Calculated properties

Within DFT (r2SCAN), ordered Hg$_{0.2}$Cd$_{0.8}$F$_{2}$ (R$\bar{3}$m) is found to have a principal EFG component V$_{zz}$ at the Hg site of 1.67 ×10²¹ V/m², an asymmetry parameter of the electric field gradient at Hg of 0.00, a Hg quadrupolar coupling constant C$_{Q}$ (absolute value) of 15.6 MHz and a highest nuclear quadrupole resonance frequency of mercury of 7.82 MHz.
Within r²SCAN+rVV10, potassium gold iodide (K$_{4}$AuI$_{3}$) (Cmmm) is found to have a principal EFG component V$_{zz}$ at the Au site of -0.73 ×10²¹ V/m², an asymmetry parameter of the electric field gradient at Au of 0.95, an Au quadrupolar coupling constant C$_{Q}$ (absolute value) of 9.62 MHz and a highest nuclear quadrupole resonance frequency of gold of 5.48 MHz.
Within DFT (r2SCAN), Pt$_{3}$BaGeSi (Cmcm) is found to have an asymmetry parameter of the electric field gradient at Ge of 0.18.
Within DFT (r2SCAN), MgH$_{2}$Se$_{2}$O$_{8}$ (P2$_{1}$/c) (at 300 K) is found to have a lattice contribution to the thermal conductivity of 2.4 W/(m K), a k$_{L}$ (no isotope scattering) of 2.4 W/(m K), a κ$_{L}$ at 100 nm grain size of 2.0 W/(m K), a phonon thermal diffusivity of 1.1 mm²/s and a heat-capacity-weighted anharmonic phonon linewidth as a percentage of frequency of 3.1.
Within DFT (r2SCAN), calcium platinum silicide (Ca$_{3}$Pt$_{2}$Si$_{4}$) (C2/m) is found to have a principal EFG component V$_{zz}$ at the Pt site of -29.5 ×10²¹ V/m² and an asymmetry parameter of the electric field gradient at Pt of 0.70.
Within DFT (r2SCAN), HfIr4Sn6 (I-42m) is found to have an Ir quadrupolar coupling constant C$_{Q}$ (absolute value) of 108 MHz and a highest nuclear quadrupole resonance frequency of iridium of 54.2 MHz.
Within r²SCAN with HSE06 band edges, a W$_{\mathrm{Nb}}$ center in strontium niobium oxide (Sr$_{4}$Nb$_{2}$O$_{9}$) (P6$_{3}$/m) is found to have a spectral width of the emission at T = 300 K (h⁺ capture, initial q = 0) of 0.71 eV.
Within r²SCAN with HSE06 band edges, a Cl$_{\mathrm{O}}$ center in Ag$_{2}$SeO$_{3}$ (P2$_{1}$/c) (site 4e at 0.27 0.53 0.31, in equilibrium with the phases into which the crystal would decompose) is found to have a formation energy at the VBM for charge state +1 of -0.33 eV.